Calculated properties

formula, system, functional, remark, result
transition state of the gas-phase protolysis Pt(MeCp)(CH3)3 + PH3 → Pt(MeCp)(CH3)2(PH2) + CH4, via the spin-singlet route, ωB97X-D3(BJ), -, Pt-C distance (breaking bond) 2.20 Å; Pt-C Mayer bond order (breaking bond) 0.62; H-P distance (breaking bond) 1.81 Å; H-P Mayer bond order (breaking bond) 0.40; Pt-P distance (forming bond) 2.50 Å; Pt-P Mayer bond order (forming bond) 0.57
NH2(ads) on clean Ag(111), "non-dissociative adsorption, θ = 0.87 nm⁻²", rev-vdW-DF2, the same calculation in r2SCAN+rVV10 missed its lab check, adsorption energy (negative if bound) -1.94 eV
interfacial Zr in the Mo(110)/N-TiN(111) coincidence interface (N-terminated TiN), "area per solute 0.98 nm², supercell with 14:13 surface cells, rotation angle 0.8°, in-plane strains in TiN of 0.2% and -2.7%", r2SCAN, "this method missed its lab check; an idealized interface, with no sites tried inside the TiN; the fracture surfaces are metastable", Rice-Wang change in the work of separation per solute atom (negative if embrittling) (solute on the Mo fracture surface) 0.28 eV; change in the work of separation per area (solute on the Mo fracture surface) 0.05 J/m²
"heavily zinc-doped 3C-SiC (F-43m, doping concentration 1.5×10²¹ cm⁻³, 3.12% C-site substitution)", "neutral dopants arranged periodically, fixed undoped r2SCAN cell, without spin-orbit interaction", TASK on r2SCAN geometries, not checked against measurements; the valence band edge is ill-defined, mean energy of the minority-spin Zn p level in the conduction band (above the valence band edge) 2.08 eV; bottom of the minority-spin Zn p level in the conduction band (above the valence band edge) 1.99 eV; top of the minority-spin Zn p level in the conduction band (above the valence band edge) 2.27 eV; filling of the minority-spin Zn p level in the conduction band 1.0 %; share on Zn of the minority-spin Zn p level in the conduction band 29 %
wurtzite CaO with 4 Zn for Ca in 16 formula units, "one quasi-random cell, stress-free", HSE06 on r2SCAN+rVV10 geometries, not checked against measurements; the wurtzite cell's phonons weren't tested, energy relative to the rock-salt phase 63.4 meV per formula unit
gas-phase dissociative electron attachment e⁻ + CoCp(CO)(CNMe) → CoCp(CNMe)⁻ + CO, CNMe: methyl isocyanide, B2GP-PLYP-D3(BJ)//ωB97X-D3(BJ), not checked against measurements; the double hybrid and the other functionals disagree, thermochemical threshold energy at 0 K 2.08 eV
transition state for protolytic elimination of HCl from WCl6 + CH3C(O)OH to form W(CH3C(O)O)Cl5 in the gas phase, via the spin-singlet route, ωB97X-D3(BJ), -, magnitude of the imaginary frequency 164 cm-1; total Hirshfeld charge on the first reactant's atoms -0.06 e
MoO2F2 adsorbed on Mo(110) already carrying 10.7 F adatoms per square nanometre, 1.12 nm² surface supercell, rev-vdW-DF2, "the layer rearranges into a higher form than its reference, and a lower one may exist; the layer has a lower arrangement that the search missed", net Bader charge on the adsorbate -1.71 e; work function change on adsorption 0.70 eV; highest harmonic wavenumber of the adsorbate 648 cm-1